First-principles data

formula  space group  case  functional  result
TiSn2SSe5  P3m1  -  PBEsol+DMFT  largest lasting moment of a d shell in the paramagnet 0.000 μB; largest instantaneous moment of a d shell 1.425 μB
InCrTe4  P2/m  -  PBEsol+DMFT  largest lasting moment of a d shell in the paramagnet 3.047 μB; largest instantaneous moment of a d shell 3.323 μB
TiMo2HfO8  P2/m  -  PBEsol+DMFT  largest lasting moment of a d shell in the paramagnet 1.756 μB; largest instantaneous moment of a d shell 2.156 μB
FeAl  Pm-3m  +1.6% biaxial strain in the (111) plane  PBEsol+DMFT  largest lasting moment of a d shell in the paramagnet 0.621 μB; largest instantaneous moment of a d shell 1.750 μB; mass enhancement of the quasiparticles 1.760
AgCuPt2Mn4  C222  -  PBEsol+DMFT  largest lasting moment of a d shell in the paramagnet 3.842 μB; largest instantaneous moment of a d shell 3.946 μB
In3NiMn2  P4/mmm  -  PBEsol+DMFT  largest lasting moment of a d shell in the paramagnet 3.213 μB; largest instantaneous moment of a d shell 3.420 μB
Fe2Pt  P-3m1  at 20 GPa  PBEsol+DMFT  largest lasting moment of a d shell in the paramagnet 2.341 μB; largest instantaneous moment of a d shell 2.622 μB
In6Ti6P2N  C2/m  -  PBEsol+DMFT  largest lasting moment of a d shell in the paramagnet 0.142 μB; largest instantaneous moment of a d shell 1.618 μB; mass enhancement of the quasiparticles 1.179